Calculated properties

| Crystal | Symmetry | Functional | ΔHf [eV/atom] |
|---|---|---|---|
| Ga2AlInSe6 | Cm, #8 | GGA-PBE | -0.55 |